Computed values

When NiAl7 [I4/mmm, tetragonal] (+1.2% biaxial strain in the (001) plane) is calculated with GGA-PBEsol (remark: without LO-TO splitting), the highest-frequency Γ mode without LO–TO splitting is 359 cm^-1. When wurtzite cadmium(II) oxide (+3% biaxial strain in the (11-20) plane, other dimensions held) is calculated with GGA-PBE, the strain energy Es is 16.91 meV atom⁻¹ and the mean in-plane stress (negative in compression) is 5.223 GPa. When In4P2AsSb [R3m, rhombohedral] is calculated with GGA-PBE, the lattice parameter a is 4.370 Å, the lattice parameter c is 43.00 Å, the crystallographic density Dx is 5.030 g/cc, the avg. NN distance rNN is 2.637 Å, the d_min(Sb–first shell) is 2.775 Å and the longest Sb–neighbour distance in the first coordination sphere is 2.863 Å. When CoNiSi2 [Pmc21, orthorhombic] (at 9 GPa) is calculated with LDA, the electronic density of states near the Fermi level (within about 0.2 eV) is 0.333 states/eV per atom. When Hf3Nb4C3N4 [Cm, monoclinic] is calculated with revTPSS (remark: doubtful: it includes the strain energy of another functional's geometry), the ΔEf is -1.15 eV/atom. When LiNbO2 [P-6m2] is calculated with GGA-PBEsol, the crystallographic density Dx is 5.532 g/cc, the avg. NN distance rNN is 2.056 Å, the lattice parameter a is 2.860 Å and the lattice parameter c is 22.34 Å. We ran PET-OMat-S (machine-learned potential) on Ga3V3N8 [Pm, monoclinic] and found that its mean atomic volume is 12.9 Å³ per atom. We ran GGA-PBEsol on AlBN2 [P-4m2, tetragonal] (-1% biaxial strain in the (110) plane) and found that its mean atomic volume is 8.0 Å³ per atom.